First-principles data

r2SCAN predicts that RhIn2 (space group P4/mmm) (with the lattice vectors of CoIn2) has an average nearest-neighbor distance of 2.657 Å and an avg. NN distance at the Rh site (10 neighbors) of 2.706 Å. r2SCAN gives Ir2Si3 (space group P-3m1) (with the lattice vectors of Co2Si3) an average nearest-neighbor distance of 2.215 Å and an avg. NN distance at the Ir site (11 neighbors) of 2.433 Å. r2SCAN gives CsLuSTe (space group R3m) (on the lattice of CsLaSTe) an average nearest-neighbor distance of 3.164 Å and an avg. NN distance at the Lu site (6 neighbors) of 3.008 Å. r2SCAN predicts that Ta2Ag (space group P4/nmm) (with the lattice vectors of Ta2Pd) has an average nearest-neighbor distance of 2.788 Å and an avg. NN distance at the Ag site (14 neighbors) of 2.973 Å. r2SCAN gives RbBe2F5 (space group C2) (sheared by +3% between the [010] and [100] axes) an average nearest-neighbor distance of 1.681 Å, a shortest bond length from F to its first coordination sphere of 1.488 Å and a longest F bond length in the first coordination shell of 1.579 Å. r²SCAN+D3(BJ) gives BiPO2F6 (space group P-1) (with the lattice vectors of SbPO2F6) an average nearest-neighbor distance of 1.741 Å and an avg. NN distance at the Bi site (6 neighbors) of 2.030 Å. r2SCAN gives Ru2Al3 (space group I4/mmm) (sheared by +2.25% between the [100] and [001] axes) an average nearest-neighbor distance of 2.526 Å, a shortest bond length from Al to its first coordination sphere of 2.502 Å and a longest Al bond length in the first coordination shell of 3.078 Å. r2SCAN predicts that Sb3AlN3P (space group P3m1) (with the lattice vectors of In3AlN3P) has an average nearest-neighbor distance of 2.175 Å and an average first-shell bond length around the Sb site of 2.310 Å. HSE06 gives BaGa2O4 (space group P6322) (with the lattice vectors of BaAl2O4) an average nearest-neighbor distance of 1.946 Å and an avg. NN distance at the Ga site (4 neighbors) of 1.810 Å. r²SCAN+D3(BJ) predicts that monoclinic InSe (space group C2/m) (sheared by +2.25% between the [010] and [100] axes) has an average nearest-neighbor distance of 2.678 Å, a shortest bond length from Se to its first coordination sphere of 2.678 Å and a longest Se bond length in the first coordination shell of 2.687 Å. r2SCAN predicts that Mg3RhGa2 (space group Immm) (+2% strain along [100], no Poisson relaxation) has an average nearest-neighbor distance of 2.664 Å, a shortest bond length from Rh to its first coordination sphere of 2.535 Å and a longest Rh bond length in the first coordination shell of 2.747 Å. r2SCAN predicts that CaZrGeO5 (space group C2/c) ((001)-plane biaxial strain: +1.6%, cell clamped out of plane) has an average nearest-neighbor distance of 1.891 Å, a shortest bond length from Ge to its first coordination sphere of 1.759 Å and a longest Ge bond length in the first coordination shell of 1.767 Å.